DFT results

With HSE06, we obtain for the Si_Zr–O_i pair in baddeleyite (ZrO2) (charge -1, spin 1/2, about C1 symmetry, nucleus: O with 3 Zr at 2.09 to 2.15 Å, 2.66 Å from the atom with the most spin) (remark: this charge is never the stable one) an isotropic part of the ¹⁷O hyperfine tensor of -6.40 MHz, a ¹⁷O anisotropic HFCC A_aniso (A∥ = A_iso + 2A_aniso) of -2.33 MHz, a quadrupolar coupling constant χ of oxygen-17 of 1.02 MHz, an electric field gradient asymmetry parameter of 0.64, a local spin population from Voronoi analysis of 0.013 electrons and a s-orbital spin population in the atom's PAW sphere of 0.001 electrons.

Calculations on the La_Hf–W_Hf pair in m-HfO2 (charge -1, spin 1, about C1 symmetry, nucleus: O with 2 Hf at 2.05 to 2.09 Å and 1 W at 2.08 Å, 2.08 Å from the atom with the most spin) with DD-PBE0 on HSE06 geometries yield an isotropic part of the ¹⁷O hyperfine tensor of 2.29 MHz, a ¹⁷O anisotropic HFCC A_aniso (A∥ = A_iso + 2A_aniso) of -2.61 MHz, a quadrupolar coupling constant χ of oxygen-17 of -3.03 MHz and a local spin population from Voronoi analysis of 0.078 electrons.